Calculated properties

| formula | system | theory | remark | signed vertical distance of S above the clean slab's top atoms [Å] | distance between S and the closest Al atom [Å] | distance between S and the closest Ru atom [Å] | partial charge on S from Bader analysis [e] |
|---|---|---|---|---|---|---|---|
| S incorporated interstitially just under the mixed Al–Ru termination of RuAl(110) | most stable subsurface site within 2.15 Å of the surface, 1.3 S per nm² | rev-vdW-DF2 | metastable, as a structure with a displaced host atom lies over 1 eV lower | -2.13 | 2.09 | 2.22 | -1.17 |